DFT results

1. perovskite potassium zinc fluoride, -1.5% biaxial strain in the (001) plane: evGW0@PBEsol theoretical band-gap energy 8.43 eV